Simulation summary

formula; symmetry; method; calculated band gap [eV]
Cu3IrAl8; Pm-3m; HSE06; 0.00